We ran r2SCAN+rVV10 on bis(tert-butylimido)bis(dimethylamido)molybdenum adsorbed on a full inhibitor layer of acetylacetone (enol) (bound by Hacac → C5H7O2* + ½ H2; 3.3 per nm²), less one molecule per cell, on bare Mo(110) (1.54 nm² cell) (remark: not checked against measurements) and found that its energy of molecular adsorption, with negative values meaning bound is -0.96 eV. We ran LAK on r2SCAN geometries on an In atom (bonded to 5 O; 3.38 Å from the defect) at interstitial H (charge -1; as H on metal; nearest metals Zn at 1.6 Å, Zn at 1.7 Å, In at 3.2 Å, In at 3.4 Å and Zn at 3.4 Å) in amorphous InGaZnO4 of low density (5.53 g/cm³) (remark: such values missed their lab check, which had only other elements; a learned potential made the glass; usually not the lowest form at this charge) and found that its ¹¹⁵In nuclear quadrupole coupling constant (C_Q) is 292 MHz. When the gas-phase dissociative electron attachment e⁻ + BMe2(NEtMe) → BMe(NEtMe)⁻ + CH3 is calculated with r2SCAN-D4//ωB97X-D3(BJ) (remark: not checked against measurements), the thermochemical threshold at 0 K is 4.24 eV. We ran r2SCAN+rVV10 on the reaction HfCl4 → HfCl3* + Cl* at a full inhibitor layer of butanethiol (bound by BuSH + OH* → C4H9S* + H2O; 3.3 per nm²), less one molecule per cell, on a-HfO2 slab with 6.7 surface OH per nm² (slab cell with a surface area of 1.19 nm²) (remark: not checked against measurements; one patch of a glass that a learned potential made) and found that its TS energy relative to separated reactants is -1.06 eV, its activation barrier relative to the adsorbed state is 0.65 eV, its ETS(inhibited) − ETS(uninhibited), each at its best site is 1.21 eV and its ΔE_rxn (separated reactants → adsorbed products) is -1.33 eV. We ran scalar-relativistic r2SCAN on the isolated neutral As–Ru diatomic system (lowest electronic state obtained, classical binary collision, repulsive part of the potential only, arsenic on ruthenium at rest, incident energy in the lab frame) (remark: not checked against measurements) and found that its nuclear stopping cross-section Sn(E) at E = 174 eV is 373 eV Å², its nuclear stopping cross-section Sn(E) at E = 522 eV is 721 eV Å², its nuclear stopping cross-section Sn(E) at E = 1741 eV is 1300 eV Å² and its nuclear stopping cross-section Sn(E) at E = 5224 eV is 2080 eV Å². We ran harmonic transition-state theory on RPBE//rev-vdW-DF2 on the surface reaction NH2NH_ads → NH2_ads + NH_ads over Ru(10-15) and found that its base-10 logarithm of the forward reaction rate constant in s⁻¹ at 200 °C is 8.2, its base-10 logarithm of the forward reaction rate constant in s⁻¹ at 300 °C is 9.1, its base-10 logarithm of the forward reaction rate constant in s⁻¹ at 400 °C is 9.8 and its log10 of the reverse rate constant in s⁻¹ at 300 °C, per site at unit coverages is -9.6. When the asymmetric 41.0° grain boundary (1 -11 7)/(3 -3 1) (Σ57) in fluorite CoSi2 is calculated with r2SCAN meta-GGA, the interfacial excess volume per unit area is 0.12 Å, the shortest Si–Si interatomic distance is 2.34 Å, the minimum Si–Co separation is 2.17 Å and the shortest Co–Co interatomic distance is 2.46 Å. When the transformation of the [InF2(OH)(H2O)3] octahedron into the [InF2(OH)(H2O)2] trigonal bipyramid in water (spin multiplicity 1 for both) (any H2O consumed or released counted as liquid water) is calculated with PBE0-D3(BJ)/SMD//B3LYP-D4 with no outer waters (remark: not checked against measurements), the ΔG°(25 °C) is 4.4 kJ mol⁻¹. When an O atom (bonded to 3 In; 3.06 Å from the defect) at interstitial H (charge +1; as a hydroxyl; nearest metals In at 2.5 Å, In at 2.7 Å, Zn at 2.7 Å, In at 2.9 Å and In at 3.1 Å) in amorphous In-Ga-Zn-O (In:Ga:Zn = 10:1:1) is calculated with r2SCAN meta-GGA (remark: such values missed their lab check; a learned potential made the glass), the ¹⁷O quadrupole coupling C_Q (eQV_zz/h) is 3.96 MHz and the EFG asymmetry parameter η is 0.78. We ran r2SCAN meta-GGA on O at an interstitial site in amorphous Ga-Zn oxide (Ga:Zn = 1:2 at. ratio) (site with a peroxide local minimum at q = 0, O–cation distances 1.92 Å (Zn) and 2.08 Å (Zn) at one end, 1.88 Å (Ga) and 2.03 Å (Zn) at the other) (remark: a learned potential made the glass; not checked against measurements, and a related check on crystals missed; the RPA puts such levels lower in energy; one site in one model; includes a lasting rearrangement of the glass) and found that its transition level (0/-2) below Ec is 1.16 eV. When orthorhombic Pca2₁ ZrO2 with Ge on 6.25% of cation sites, the dopants ordered in consecutive neighbouring cation planes perpendicular to the polar phase's b axis (Pbcm-mediated uniform switching, O displaced through the metal planes, Zr30Ge2O64 supercell, no external stress) is calculated with r2SCAN+rVV10 (remark: not checked against measurements), the transition-state energy for polarization switching, relative to the initial polar state is 180.3 meV per formula unit, the energy of the switched state referenced to the as-built state, dopants staying on the same sites is 16.3 meV per formula unit and the half the switched polarization along c is 75.9 μC/cm². We ran transition-state theory on rev-vdW-DF2//r2SCAN+rVV10 on the reaction HfCl4 → HfCl3* + Cl* at a full inhibitor layer of butanethiol (bound by BuSH → C4H9S* + H*; 2.5 per nm²) on bare TiC(100) (1.21 nm² cell, gas at 10 Pa) (remark: not checked against measurements; an unconfirmed saddle; the product can fall back, so it assumes a further step that takes 1 s; with estimated vibrations) and found that its log10 of the net rate per site in s⁻¹ at 150 °C, ignoring competing reactions is -8.0, its log10 of the net rate per site in s⁻¹ at 250 °C, ignoring competing reactions is -6.3 and its log10 of the net rate per site in s⁻¹ at 350 °C, ignoring competing reactions is -5.1.